{"compound": "Y2Pt4Zn3Ga", "space_group": "P-4m2", "method": "r2SCAN", "reflectance dip wavelength [nm]": 410, "reflectivity at the dip [%]": 38}
{"compound": "CaMgPtIn", "space_group": "Cmc21", "method": "r2SCAN", "reflectance dip wavelength [nm]": 500, "reflectivity at the dip [%]": 46}